* amorphous SiO2 surface with OH at an areal density of 4.1 nm⁻², F atom (bonded to Si) of intact adsorbed SiF2, coverage 0.69 × 10¹⁴ cm⁻²: HSE06 ΔSCF on r2SCAN+rVV10 geometries (remark: its lab check passed, but had no case like this; one small patch, and a learned potential made the glass; the surface is metastable, as it has a lower form; at best metastable, as a reacted form is lower) F 1s core ionization energy (relative to the vacuum level of the surface with no adsorbate, calibrated using one experimental peak) 691.16 eV
* hydroxylated monoclinic HfO2(-111), with 2.3 terminal OH and 2.3 bridging OH per nm², F atom (bonded to Mo; F-Mo 1.83 Å; one of 2 alike) of intact adsorbed MoF6, coverage 0.76 per nm²: r2SCAN ΔSCF on r2SCAN+rVV10 geometries (remark: its lab check passed, but had no case like this; partly dissociated, with a bond stretched by over 18%) F 1s core ionization energy (relative to the vacuum level of the surface with no adsorbate, calibrated using one experimental peak) 690.05 eV
* amorphous Al2O3 surface with OH at an areal density of 7.2 nm⁻², F atom (bonded to 2 Al of the surface) of reacted XeF2 (split into Xe (with no bond to the surface) and 2 × F (on Al)), coverage 0.90 × 10¹⁴ cm⁻²: HSE06 ΔSCF on r2SCAN+rVV10 geometries (remark: its lab check passed, but had no case like this; one small patch, and a learned potential made the glass; the surface is metastable, as it has a lower form; other products may be lower) F 1s core ionization energy (relative to the vacuum level of the surface with no adsorbate, calibrated using one experimental peak) 689.96 eV